Calculated properties

formula, space group, theory, remark, energy of mixing from Mg and Al in the P63/mmc structure [meV/atom]
MgAl7, "P-6m2, hexagonal", DFT-PBE, doubtful, 4.059